At the hybrid DFT (HSE06) level, rhombohedral Lu₂CdTiO₆ [R3] shows a calculated VBM–CBM gap of 4.8 eV.
According to r²SCAN+rVV10, rhombohedral CsSnAsSe₃ [R3m] has a ΔEf of -0.6 eV per atom.